Computed values

We ran r2SCAN+rVV10 on the (010) face of BaMnS2 (space group Cmcm) (outermost layer S, subsurface Ba) and found that its position of filled surface states above the valence band edge is 0.50 eV and its directionally averaged tensile surface stress is -0.2 N/m. When the (10-12) face of As2Mg2Sr (space group P-3m1) (outermost layer As, subsurface Mg) is calculated with r2SCAN+rVV10, the position of filled surface states above the valence band edge is 0.15 eV and the directionally averaged tensile surface stress is 0.1 N/m.